* monoclinic ordered TiSi$_{0.75}$Ge$_{0.25}$ (C2/m): GGA-PBE density of states N(E) averaged over approximately E$_{F}$ ± 0.4 eV 0.645 states/eV per atom, relative energy E$_{rel}$ (reference: Fmmm ordering) -5.836 meV atom⁻¹
* monoclinic cobalt nickel silicide (CoNiSi$_{4}$) (C2/m), -1.5% isotropic strain within the (010) plane: GGA-PBE density of states N(E) averaged over approximately E$_{F}$ ± 0.4 eV 0.192 states/eV per atom, strain energy per atom 5.968 meV atom⁻¹, mean in-plane normal stress in the tension-positive convention -5.042 GPa